{"formula": "AlNbBr8", "sg": "Cmcm, No. 63", "xc": "r2SCAN+rVV10", "hole effective mass along c [m_0]": 1.6, "hole effective mass along the a axis [m_0]": 2.5, "hole mass along the b-axis [m_0]": 4.4}